DFT results

PBEsol gives NaAg5As2S8 (Pm) an onset of strong absorption (10 per μm) of 1.633 eV, a reflectance at 589 nm of 25.90 %, a refractive index at 589 nm of 2.869, a refractive index at 193 nm of 2.206 and an extinction coefficient at 193 nm of 1.274.
PBEsol predicts that a Ti-on-Sc substitution (12-fold site) in Sc6RhAs2 (P31m) (sublattice concentration 1/18) has a density of states within about 0.4 eV of the Fermi level of 1.131 states/eV per atom.
HSE06 predicts that a (010)-oriented surface of Mg2ZnO3 (Cmmm) (t_film = 19.1 Å) has a calculated smallest direct gap of 4.609 eV.
MACE-MPA-0 (machine-learned potential) predicts that Cu2ZnIn2Se5 (Cm) has an energy of formation of -0.5 eV/atom.